DFT results

fluorinated bixbyite Y2O3(111), with 9.3 F per nm², recoil ejection of O from the surface, O sitting 0.35 Å below the top atom, 3-fold coordinated to substrate Y, kicked straight out along the normal, lateral cell area 1.94 nm², 0 K by r2SCAN molecular dynamics (remark: not checked against measurements) → threshold recoil energy 10.6 eV, ratio of the threshold recoil energy to the frozen-atom removal energy 1.07
aqueous cleavage of the Si-Cl bond of Si(SiH3)3-Cl (a cluster model of silicon after a halogen's etch) by HO2⁻ (keeping its O-O bond), with 3 extra explicit water molecules and 1 M etchant, via an associative route by r2SCAN-D4/SMD//B3LYP-D4 (remark: this method missed its lab check; the change with temperature is unreliable; rough, as its top isn't a saddle) → log10 of the Eyring rate per bond in s⁻¹ (80 °C, 1 mol/L of etchant) 9.0
WCl5_ad on the Si termination of tetragonal WSi2(112) already bearing I adatoms at an areal density of 5.6 nm⁻², 1.24 nm² surface supercell by RPBE//rev-vdW-DF2 (remark: the layer has a lower arrangement that the search missed; may include a further rebuilding of the surface; a rough estimate, and no saddle; the path's top lies elsewhere) → energy to press the molecule through the layer, relative to the gas 3.01 eV
beta-Ga2O3, defect pair of Ge incorporated on the Ga sublattice and Zn incorporated on the Ga sublattice, ground-state configuration in each charge state by r2SCAN (remark: the pair may not be bound; the supercell may bias an open shell's anisotropy; not checked against measurements) → lowest principal value of the elastic dipole (positive if it expands the crystal) (charge +2, Fermi level at the valence band top) -0.2 eV, middle principal value of the elastic dipole (positive if it expands the crystal) (charge +2, Fermi level at the valence band top) 4.1 eV, highest principal value of the elastic dipole (positive if it expands the crystal) (charge +2, Fermi level at the valence band top) 4.5 eV